First-principles data

PBEsol gives LiHg2TlSe3S [Cm, no. 8] a Hill shear modulus of 12.81 GPa, a Young's modulus (Voigt–Reuss–Hill average) of 34.67 GPa, an ω_max(Γ) of the simulation cell of 377.1 cm-1, a mixing energy relative to LiHg2TlS4 and LiHg2TlSe4 in the I-42m structure of 0.687 meV atom⁻¹, an isotropic Poisson ratio (VRH) of 0.353 and an aggregate compressional wave velocity VP of 2.878 km/s.
r²SCAN predicts that Al2SiSe [I-42d] has a mh* (harmonic average over directions) of 0.565 m₀.
optB88-vdW predicts that Hf3STe2Se3 [P1, no. 1] (remark: doubtful: it includes the strain energy of another functional's geometry) has a ΔEf of -1.26 eV atom⁻¹.
HSE06 predicts that BaPtSe [P63/mmc] (remark: doubtful: it includes the strain energy of another functional's geometry) has a ΔEf of -1.36 eV atom⁻¹.